Formula; Case; Method; Remark; Transition level above valence band of 4H-SiC (-1/-2) [eV]
near-interfacial C_i defect in the SiO2-on-4H-SiC(11-20) structure; a-SiO2, distance to interface 2 = 4.6 Å, q = +2: bonds to 1 O + 1 Si, q = -2: bonds to 1 O + 2 Si; TASK; "one site in one model; one charge is only metastable; not converged with the cell's size; the same calculation in HSE06 missed its lab check"; 3.28